First-principles data

crystal, symmetry, case, theory, lattice parameter a [angstrom], b [angstrom], unit-cell parameter c [angstrom], calculated density [g cm⁻³], ⟨dNN⟩ [angstrom], shortest bond length from Pt to its first coordination sphere [angstrom]
Fe2Pt3Ni3, C2/m, +2% biaxial strain in the (001) plane, PBE, 17.75, 2.750, 4.432, 13.45, 2.580, 2.594